- isolated Ti⁰–Au⁰ atom pair, lowest-energy state found, μ > 0 for Au(δ+) polarity: scalar-relativistic r²SCAN dipole moment μ at an interatomic distance of 1.3 Å -4.72 D, dipole moment μ at an interatomic distance of 1.4 Å -1.57 D, dipole moment μ at an interatomic distance of 1.5 Å -1.96 D, dipole moment μ at an interatomic distance of 1.6 Å 0.30 D, dipole moment μ at an interatomic distance of 1.8 Å -0.83 D, dipole moment μ at an interatomic distance of 2 Å -0.97 D
- amorphous SiO₂ surface at a coverage of 4.1 Si-CH₃ groups per nm², surface O atom (bonded to Si, and to Al of the adsorbate; 0.4 Å below the adsorbate-free surface's top heavy atom) beside reacted AlMe3 (split into C2H6Al (on O) and CH3 (on Si)), 0.69 nm⁻² coverage: r²SCAN ΔSCF on r²SCAN+rVV10 geometries (remark: its lab check passed, but had no case like this; one small patch, and a learned potential made the glass; other products may be lower) O 1s binding energy (referenced to the vacuum level of the adsorbate-free surface, calibrated to one measured line) 536.31 eV, oxygen 1s core-electron binding energy shift (ΔCEBE) from the same level in the substrate -1.03 eV, ΔBE_initial(O 1s) vs. substrate peak -0.89 eV, O 1s final-state shift vs. the substrate line -0.14 eV
- adsorbed layer of CH₃O on Al-terminated Al₃Ta(110), 1.4 nm² surface supercell: rev-vdW-DF2 (remark: not checked against measurements; the surface itself rearranges; may be far too high, as forms that rebuild the surface were set aside) E_f/adsorbate (mean) at 11.5 per nm², gas references CH₄, H₂O and H₂ 0.00 eV, E_f/adsorbate (mean) at 12.9 per nm², gas references CH₄, H₂O and H₂ 0.15 eV
- electron-impact ion-pair formation from gas-phase IrO₂(OH)₂ giving IrO(OH)₂⁺ and O⁻: PBE0-D3(BJ)//ωB97X-D3(BJ) (remark: not checked against measurements) 0 K thermochemical threshold energy 11.06 eV
- gas-phase reaction SiH3(NsBu2) + H2O → SiH3(OH) + HNsBu2: transition-state theory on ωB97M-V//PBE0-D3(BJ) (remark: not checked against measurements; the barrier from the reactants' complex may be much higher) log10 of the pseudo-first-order rate constant in s⁻¹ at 100 Pa of co-reactant and 200 °C -6.6, log10 of the pseudo-first-order rate constant in s⁻¹ at 100 Pa of co-reactant and 300 °C -5.1, log10 of the pseudo-first-order rate constant in s⁻¹ at 100 Pa of co-reactant and 400 °C -4.1
- polar orthorhombic (Pca21) HfO2 with Al on 6.25% of the cation sites and compensating vacancies on 1.56% of the O sites, clamped to the polar phase's (111) plane at 0% biaxial strain, in its own lowest orientation, one quasi-random Hf30Al2O63 cell: HSE06 on r²SCAN+rVV10 geometries (remark: not checked against measurements) theoretical E_g (counting any defect levels) 5.40 eV
- zinc blende SiGe, Ni_Si center, ordered alloy, total magnetic moment 1 μB for q = -1 and 2 μB for q = -2: HSE06 (remark: the spin is unsure; such values missed their lab check) emission FWHM at 0 K for electron capture in charge state -1 0.09 eV, emission linewidth at 0 K for hole capture by the -2 charge state 0.08 eV
- monoclinic ZrO₂, Cu_Zr center, charge +1, spin 1, about C1 symmetry, nucleus: Zr with 7 O at 2.07 to 2.19 Å, 4.46 Å from the atom with the most spin: r²SCAN on HSE06 geometries (remark: a lower, rearranged state exists) integrated spin magnetization in the atom's Voronoi volume -0.019 electrons
- Mo(110) with 5.4 Cl per nm² on its terrace, etch step *MoCl2 + *Cl → MoCl3(g) (the Mo is an adatom, and takes Cl from the terrace), 1.12 nm² cell: r²SCAN+rVV10 (remark: a structure isn't fully relaxed) ΔZPE‡ -0.02 eV
- a-HfO₂, initial OH density 6.7 nm⁻², OH → Br exchange 0.8 nm⁻², surface unit cell of 1.20 nm²: r²SCAN+rVV10 (remark: from a provisional projection; one patch of a glass that a learned potential made) avg. ICOHP (Hf–O back bonds, intact), before modification, surface Hf binding 1 added Br -4.06 eV, avg. ICOHP (Hf–O back bonds, intact), after modification, surface Hf bound to 1 added Br -4.26 eV
- diamond cubic Si (Fd-3m), Zn on Si's site, neutral, 2 unpaired electrons, 1e20 defects/cm³, 300 K, relaxation-time approximation: PBEsol (partly with r²SCAN force constants) + T-matrix and Boltzmann transport (remark: the same calculation in r2SCAN missed its lab check; leaves out scattering by the defect's spin or reorientation; rough, as its electronic state depends on the k-points) frequency at which the cumulative κ_L reaches 50% of its total 1.4 THz, mean free path below which phonons carry 50% of the heat 1600 nm
- Ge-doped t-Hf₀.₅Zr₀.₅O₂ (P42/nmc, 6.25% Ge on cation sites), -3% biaxial strain relative to the polar phase's (111) plane, lowest-energy orientation for this phase, one Hf₁₅Zr₁₅Ge₂O₆₄ SQS cell: r²SCAN+rVV10 (remark: the tetragonal cell is distorted, and is tetragonal only on average) crystal density 8.139 g/cm3, effective polar phonon wavenumber 264 1/cm
- 4H-SiC, Mg_Si center, 4H polytype, charge 0, spin 1, on the quasi-cubic site of Si, about Cs symmetry, nucleus: C with 4 Si at 1.88 to 1.90 Å, 2.89 Å from the atom with the most spin, mean of 2 alike: HSE06 principal ¹³C hyperfine coupling constant of smallest magnitude 3.97 MHz, intermediate-magnitude principal value of the ¹³C hyperfine tensor 4.07 MHz, principal ¹³C hyperfine coupling constant of largest magnitude 13.6 MHz, core-polarization correction to the ¹³C Fermi-contact hyperfine coupling -3.41 MHz
- splitting of chemisorbed SiIOH into adsorbed SiOH and an iodine adatom on Si-terminated WSi₂(112) with the tetragonal structure: harmonic transition-state theory on r²SCAN+rVV10//rev-vdW-DF2 (remark: the same calculation in rev-vdW-DF2 missed its lab check on barriers; a lower minimum than the products' lies just after the saddle) lg(k_rev/s⁻¹) at 300 °C, site-normalised, unit coverages 8.5
- amorphous Al2O3 with 7.2 OH per nm², reaction AlMe3 → AlMe2* + Me* (AlMe3 = trimethylaluminium), 1.11 nm² cell: HSE06-D3(BJ)//r²SCAN+rVV10 (remark: r2SCAN+rVV10 missed its lab check on barriers; includes a surface proton's move; one patch of a glass that a learned potential made; other bonds change too; the slab has a lower form) E_TS − E_IS, with the adsorbed state as initial state (IS) 0.61 eV
- first intermediate along the Si–N bond-breaking pathway for Si(NH₂)₂(OH)-NHSiH₃ (SiN_x cluster model) + H₂SO₄ in water, 3 further explicit waters, etchant at 1 mol/L, its parts already together, associative path; at this point: adduct: ωB97M-V/SMD//B3LYP-D4 WBI of the Si–N bond to the leaving group 0.82, IAO partial charge of the central Si 1.79 e, IAO atomic charge on the departing N atom -1.18 e
- amorphous InGaZnO₄ quenched at 3 K/ps, Ga atom (bonded to 5 O; 2.31 Å from the defect) at an O vacancy holding two H (charge 0; as two H on metals; the missing O was bonded to 3 In and 1 Zn; nearest metals Zn at 1.9 Å, In at 2.2 Å, In at 2.2 Å, In at 2.3 Å and Ga at 3.1 Å): r²SCAN (remark: such values missed their lab check; a learned potential made the glass) ⁷¹Ga quadrupolar coupling constant C_Q 18.4 MHz, quadrupolar asymmetry parameter η_Q 0.25
- bare W(110) slab, Mo(CO)6 adsorbed on a full inhibitor layer of 1-hexyne (bound by BuCCH → C6H9* + ½ H2; 5.4 per nm²), 1.48 nm² surface unit cell: r²SCAN+rVV10 (remark: not checked against measurements) adsorption energy for molecular (undissociated) adsorption, negative if favorable -0.46 eV
- bare Al(111), Hf atom (in Cl3Hf; bonded to 3 Cl, and to 3 Al of the surface) of the adsorbed product of the step HfCl4 → HfCl3* + Cl*, coverage 0.91 per nm²: r²SCAN+rVV10 (remark: the product may have lower forms) Hf-Cl bond length (min) 2.33 Å, maximum bond distance r_max(Hf–Cl) 2.34 Å, minimum adsorbate–substrate bond length d(Hf–Al) 2.97 Å, distance from Hf to the farthest surface Al atom bonded to it 3.02 Å, perpendicular height above the outermost heavy atom of the adsorbate-free substrate 2.5 Å
- adsorbed platinum cluster of 6 atoms on single-layer WS₂, unreacted with the surface: rev-vdW-DF2 (remark: the same calculation in r2SCAN+rVV10 missed its lab check) energy of the heaped or upright form less the flat-lying form -1.36 eV
- the gas-phase dissociative ionization e⁻ + As(SiMe3)Cl2 → AsCl2⁺ + SiMe3 + 2 e⁻: ωB97M-V//ωB97X-D3(BJ) (remark: not checked against measurements) 0 K thermochemical threshold energy 11.41 eV
- HBr adsorbed on bare wurtzite ZnO(10-10), coverage 0.75 per nm², reacted: split into Br (on Zn) and H (on O), 1 Br-H bond opened: ωB97M-V//r²SCAN+rVV10 (remark: not checked against measurements; other products may be lower) reactive adsorption energy from the gas (negative if exothermic) -2.49 eV
- NO(a) → N(a) + O(a) dissociation step on the Al-terminated RuAl(100) facet: harmonic transition-state theory on RPBE//rev-vdW-DF2 decadic logarithm of the forward rate coefficient in s⁻¹ at 200 °C 12.8, decadic logarithm of the forward rate coefficient in s⁻¹ at 300 °C 12.8, decadic logarithm of the forward rate coefficient in s⁻¹ at 400 °C 12.8, lg(k_rev/s⁻¹) at 300 °C, site-normalised, unit coverages -4.2
- AlSb (F-43m), Ti on Al's site at the intrinsic stacking fault on (111), charge +1: r²SCAN (VASP) Bader charge on Ti at the site closest to the fault plane 1.3 e, minimum Ti–Sb separation for the site nearest the fault plane 2.703 Å, off-site shift Δr(Ti) at the site closest to the fault 0.03 Å, QTAIM charge of Ti at a site remote from the fault 1.3 e, distance from Ti to its nearest Sb neighbor in the bulk-like region far from the fault 2.700 Å, off-site shift Δr(Ti) at a site remote from the fault 0.00 Å
- anatase TiO₂, F_O center, lowest-energy structure taken separately for each charge: HSE06 (remark: not checked against measurements) lowest principal value of the elastic dipole tensor for q = +1, E_F = E_VBM (positive = expansive) 2.3 eV, intermediate principal value of the elastic dipole tensor (positive = expansive) for charge state +1, Fermi level at the VBM 2.8 eV, P_max(q = +1, E_F = E_VBM), largest eigenvalue of the elastic dipole tensor (positive = expansion) 3.0 eV
- VSi₂ (P6₂22, #180), migration of a lattice Si atom into a neighboring V_Si site, migration path of 2.65 Å, initial-to-final site vector (0.33, -0.35, 0) in crystal coordinates: GGA-PBEsol (remark: not checked against measurements) energy barrier E_b 0.59 eV
- AlN, Oᵢ center, charge 0, Cs symmetry, local vibrational mode: the only one: r²SCAN fraction of the mode's kinetic energy localized on the defect's O atom 0.60, fractional contribution to the kinetic energy of the mode from one nitrogen atom located 1.47 Å from the defect oxygen 0.32, fractional contribution to the kinetic energy of the mode from one aluminum atom located 1.74 Å from the defect oxygen 0.04, angle between the c axis and the displacement of the defect O atom 7 degrees
- H-containing amorphous SiOCN (11 at.% H, simulated as Si₄₀O₄₀N₁₈C₁₀H₁₄), reaction Si-C + HF → Si-F + H-C of one molecule with one Si-C bond, minimum over the sampled bonds of this type: PBE0-D3(BJ) on r²SCAN+rVV10 geometries (remark: barely checked against measurements; the glass is a bond-switching model; probably about 0.2 eV too low, to judge by coupled cluster on molecules) energy of the transition state with respect to the separated reactants (free molecule and glass) 0.63 eV
- the gas-phase dissociative ionization e⁻ + Rh(N2) → Rh⁺ + N2 + 2 e⁻: CCSD(T)//ωB97X-D3(BJ) (remark: not checked against measurements; an atom's spin-orbit lowering may be too small) 0 K thermochemical threshold energy 8.26 eV
- OSiO adsorbed on Si-terminated MnP-type RhSi(011) (axes b < a < c): rev-vdW-DF2 shortest O–Si bond length between adsorbate and surface 1.72 Å, shortest Si–Rh bond length between adsorbate and surface 2.29 Å, shortest silicon-silicon bond from adsorbate to surface 2.53 Å, longest intra-adsorbate O-Si bond length 1.67 Å
- Ge, Al_Ge center, q = -1, defect density 1×10²⁰ cm⁻³, without phonon-carrier scattering: HSE06 (partly with r²SCAN force constants) + T-matrix and Boltzmann transport (remark: the same calculation in r2SCAN missed its lab check on dopants that give free carriers) mean phonon-defect scattering rate τ⁻¹ at 0.5 THz from the mass perturbation V_M alone 0.0040 ns⁻¹, mean phonon-defect scattering rate τ⁻¹ at 1 THz from the mass perturbation V_M alone 0.067 ns⁻¹, mean phonon-defect scattering rate τ⁻¹ at 1.5 THz from the mass perturbation V_M alone 0.40 ns⁻¹, mean phonon-defect scattering rate τ⁻¹ at 2 THz from the mass perturbation V_M alone 2.5 ns⁻¹, mean phonon-defect scattering rate τ⁻¹ at 3 THz from the mass perturbation V_M alone 16 ns⁻¹, mean phonon-defect scattering rate τ⁻¹ at 4 THz from the mass perturbation V_M alone 23 ns⁻¹
- a-GaZnO (Ga:Zn = 1:2), O atom (bonded to 3 Ga at 1.84 to 1.90 Å), defect-free quenched configuration #2: HSE06 on r²SCAN geometries (remark: such values missed their lab check; a learned potential made the glass) oxygen-17 quadrupolar coupling C_Q 4.89 MHz